Simulation summary

1. Ca3Co(CN)3 in P6_3/m, temperature: 300: Boltzmann equation in r²SCAN mean lattice thermal conductivity at 300 K by the Boltzmann equation in r2SCAN 1.94 W/(m K)
2. SrZn2P2 in P-3m1: Boltzmann equation in r²SCAN mean lattice thermal conductivity at 300 K by the Boltzmann equation in r2SCAN 7.93 W/(m K), lattice thermal conductivity in r2SCAN at 300 K in grains of 50 nm 3.9 W/(m K)
3. tetragonal magnesium fluoride, temperature: 300: Boltzmann equation in r²SCAN mean lattice thermal conductivity at 300 K by the Boltzmann equation in r2SCAN 22.32 W/(m K); vs lab value: thermal conductivity 15 W/(m K) (293 K)
4. K4HgAs2 in R-3m, temperature: 300: Boltzmann equation in r²SCAN+rVV10 mean lattice thermal conductivity at 300 K by the Boltzmann equation in r2SCAN 1.16 W/(m K)
5. BaLa2ZnS5 in I4/mcm: Boltzmann equation in r²SCAN mean lattice thermal conductivity at 300 K by the Boltzmann equation in r2SCAN 1.39 W/(m K)
6. layered lithium niobite: Boltzmann equation in r²SCAN mean lattice thermal conductivity at 300 K by the Boltzmann equation in r2SCAN 20.19 W/(m K), lattice thermal conductivity in r2SCAN at 300 K in grains of 20 nm 9.7 W/(m K)
7. lithium tellurate (Li2TeO4) in P4_122, temperature: 300: Boltzmann equation in r²SCAN mean lattice thermal conductivity at 300 K by the Boltzmann equation in r2SCAN 4.02 W/(m K), lattice thermal conductivity in r2SCAN at 300 K in the worst direction 4.00 W/(m K), ratio of the lattice thermal conductivity in r2SCAN at 300 K in the best direction to that in the worst 1.0, mean width of the phonons, as a share of their frequency, in r2SCAN at 300 K 2.7 %, share of the lattice thermal conductivity that is tunnelling between modes at 300 K by the Boltzmann equation in r2SCAN 12 %
8. zircon-type yttrium arsenate in I4_1/amd, temperature: 300, grain: 20: Boltzmann equation in r²SCAN mean lattice thermal conductivity at 300 K by the Boltzmann equation in r2SCAN 13.37 W/(m K), lattice thermal conductivity in its worst direction at 300 K by the Boltzmann equation in r2SCAN 11.08 W/(m K), ratio of the best direction's lattice thermal conductivity to the worst's at 300 K by the Boltzmann equation in r2SCAN 1.62, mean width of the phonons, as a share of their frequency, at 300 K by the Boltzmann equation in r2SCAN 1.3 %, share of the lattice thermal conductivity that is tunnelling between modes at 300 K by the Boltzmann equation in r2SCAN 3 %, lattice thermal conductivity in r2SCAN at 300 K in grains of 20 nm 5.4 W/(m K)
9. Ca2AlTaO6 in P21/c, temperature: 300, grain: 20: Boltzmann equation in r²SCAN mean lattice thermal conductivity at 300 K by the Boltzmann equation in r2SCAN 6.50 W/(m K), lattice thermal conductivity in its worst direction at 300 K by the Boltzmann equation in r2SCAN 6.09 W/(m K), ratio of the best direction's lattice thermal conductivity to the worst's at 300 K by the Boltzmann equation in r2SCAN 1.14, mean width of the phonons, as a share of their frequency, at 300 K by the Boltzmann equation in r2SCAN 1.8 %, share of the lattice thermal conductivity that is tunnelling between modes at 300 K by the Boltzmann equation in r2SCAN 9 %, lattice thermal conductivity in r2SCAN at 300 K in grains of 20 nm 3.1 W/(m K)
10. Ge2ON2 in Pbcn, temperature: 300: Boltzmann equation in r²SCAN mean lattice thermal conductivity at 300 K by the Boltzmann equation in r2SCAN 20.90 W/(m K)
11. Sn2SeS3 in R-3m, temperature: 300: Boltzmann equation in r²SCAN+rVV10 mean lattice thermal conductivity at 300 K by the Boltzmann equation in r2SCAN 7.93 W/(m K), mean width of the phonons, as a share of their frequency, at 300 K by the Boltzmann equation in r2SCAN 1.9 %, share of the lattice thermal conductivity that is tunnelling between modes at 300 K by the Boltzmann equation in r2SCAN 3 %
12. ZrSn2O6 in Cmmm, temperature: 300, grain: 20: Boltzmann equation in r²SCAN mean lattice thermal conductivity at 300 K by the Boltzmann equation in r2SCAN 24.96 W/(m K), lattice thermal conductivity in its worst direction at 300 K by the Boltzmann equation in r2SCAN 20.18 W/(m K), ratio of the best direction's lattice thermal conductivity to the worst's at 300 K by the Boltzmann equation in r2SCAN 1.65, mean width of the phonons, as a share of their frequency, at 300 K by the Boltzmann equation in r2SCAN 1.1 %, share of the lattice thermal conductivity that is tunnelling between modes at 300 K by the Boltzmann equation in r2SCAN 3 %, lattice thermal conductivity in r2SCAN at 300 K in grains of 20 nm 8.2 W/(m K)
13. K4HgP2 in R-3m, temperature: 300: Boltzmann equation in r²SCAN+rVV10 mean lattice thermal conductivity at 300 K by the Boltzmann equation in r2SCAN 1.47 W/(m K)
14. zinc chromate (ZnCrO4) in Cmcm, temperature: 300: Boltzmann equation in r²SCAN mean lattice thermal conductivity at 300 K by the Boltzmann equation in r2SCAN 4.65 W/(m K)
15. PbTeS3 in P212121, temperature: 300: Boltzmann equation in r²SCAN mean lattice thermal conductivity at 300 K by the Boltzmann equation in r2SCAN 0.41 W/(m K)
16. SnTaN3 in Cc, temperature: 300, grain: 50: Boltzmann equation in r²SCAN mean lattice thermal conductivity at 300 K by the Boltzmann equation in r2SCAN 10.44 W/(m K), lattice thermal conductivity in r2SCAN at 300 K in grains of 50 nm 4.5 W/(m K)
17. Ca3Mg2Cu2As4 in P-3m1, temperature: 300: Boltzmann equation in r²SCAN+rVV10 mean lattice thermal conductivity at 300 K by the Boltzmann equation in r2SCAN 4.35 W/(m K)
18. LaZnPO in R-3m, temperature: 300: Boltzmann equation in r²SCAN mean lattice thermal conductivity at 300 K by the Boltzmann equation in r2SCAN 8.70 W/(m K)
19. YAuO2 in R-3m, temperature: 300, grain: 20: Boltzmann equation in r²SCAN mean lattice thermal conductivity at 300 K by the Boltzmann equation in r2SCAN 5.12 W/(m K), lattice thermal conductivity in its worst direction at 300 K by the Boltzmann equation in r2SCAN 4.03 W/(m K), ratio of the best direction's lattice thermal conductivity to the worst's at 300 K by the Boltzmann equation in r2SCAN 1.40, mean width of the phonons, as a share of their frequency, at 300 K by the Boltzmann equation in r2SCAN 5.5 %, share of the lattice thermal conductivity that is tunnelling between modes at 300 K by the Boltzmann equation in r2SCAN 3 %, lattice thermal conductivity in r2SCAN at 300 K in grains of 20 nm 3.2 W/(m K)
20. rutile SnO2 in P42/mnm, temperature: 300: Boltzmann equation in r²SCAN mean lattice thermal conductivity at 300 K by the Boltzmann equation in r2SCAN 46.11 W/(m K); vs lab value: thermal conductivity 0.29 W/(cm K)
21. RaPdPtO4 in Pnma, temperature: 300: Boltzmann equation in r²SCAN mean lattice thermal conductivity at 300 K by the Boltzmann equation in r2SCAN 9.03 W/(m K), lattice thermal conductivity in r2SCAN at 300 K in the worst direction 3.29 W/(m K), ratio of the lattice thermal conductivity in r2SCAN at 300 K in the best direction to that in the worst 5.2, mean width of the phonons, as a share of their frequency, in r2SCAN at 300 K 0.8 %, share of the lattice thermal conductivity that is tunnelling between modes at 300 K by the Boltzmann equation in r2SCAN 3 %
22. lanthanum oxytelluride (La2O2Te) in I4/mmm, temperature: 300: Boltzmann equation in r²SCAN mean lattice thermal conductivity at 300 K by the Boltzmann equation in r2SCAN 7.72 W/(m K)
23. LiReN2 in P6_3/mmc, temperature: 300: Boltzmann equation in r²SCAN mean lattice thermal conductivity at 300 K by the Boltzmann equation in r2SCAN 52.07 W/(m K)
24. P2S in Imm2, temperature: 300: Boltzmann equation in r²SCAN mean lattice thermal conductivity at 300 K by the Boltzmann equation in r2SCAN 6.51 W/(m K)